Simulation summary

formula; system; method; remark; ⁶⁷Zn quadrupole coupling C_Q (eQV_zz/h) [MHz]
amorphous InGaZnO4 (cooled at 3 K/ps); "Zn atom (bonded to 3 O; to 4 O without the defect; 2.54 Å from the defect) at interstitial H (charge -1; as a hydroxyl; nearest metals Zn at 2.5 Å, Zn at 2.6 Å, Ga at 2.7 Å, Zn at 2.8 Å and Ga at 3.2 Å)"; HSE06 on r²SCAN geometries; "such values missed their lab check; a learned potential made the glass; metals trap two of the electrons, and in HSE06 such forms are almost never as stable as charge +1; includes a lasting rearrangement of the glass"; 15.4
amorphous In-Zn oxide (In:Zn = 1:3); Zn atom (bonded to 4 O at 1.93 to 2.12 Å), defect-free, quenched sample 2; r²SCAN with semicore states; "such values missed their lab check; a learned potential made the glass"; 26.4